First-principles data

Task: estimate the HISS result for Pb$_6$SeTe$_5$ (space group Pmmm, No. 47).
Answer: computed widest gap near the Fermi level 1.001 eV and computed gap between filled and empty levels 1.001 eV

Task: estimate the HSEsol result for the (1 0 0) surface of PtIr$_5$ (space group Cmmm, No. 65) (film thickness 3.8 Å).
Answer: work function 6.03 eV

Q: What does PET-OMAD-S (machine-learned potential) give for a zirconium-for-niobium substitution (Zr$_{\mathrm{Nb}}$) in RhIr$_2$Nb (space group P4/mmm, No. 123) (on 1 of 8 sublattice sites)?
A: The substitution energy is -0.74 eV.

Task: estimate the HSE result for the (110) surface of LaCu2F6 (space group C2/m) (7.4 Å film).
Answer: ionization potential 5.16 eV

Q: What does DFT-LDA give for the (1 1 0) surface of IrW (space group P4/mmm, No. 123) (film thickness 7.8 Å)?
A: The work function is 5.16 eV.

Task: estimate the HSE result for an indium-for-zinc substitution (In$_{\mathrm{Zn}}$) (next to 8 Ni) in Zn$_2$Ni$_3$Zr (space group P-3m1, No. 164) (with 25% indium).
Answer: density of states within about 0.4 eV of the Fermi level 0.444 states/eV per atom

Task: estimate the HSEsol result for the (1 1 0) surface of InAgLa$_4$ (space group P4/mmm, No. 123) (film thickness 11.1 Å).
Answer: work function 3.08 eV

Q: What does GGA-PBEsol give for a cobalt-for-nickel substitution (Co$_{\mathrm{Ni}}$) (site 1 of 3) in Ni$_7$Ge (space group P-6m2, No. 187) (with 2.38% cobalt)?
A: The density of states within about 0.4 eV of the Fermi level is 1.361 states/eV per atom, the spin polarisation near the Fermi level is -39.17 %, the net spin moment of the cell is 16.63 μB and the largest spin moment on one atom is 1.833 μB.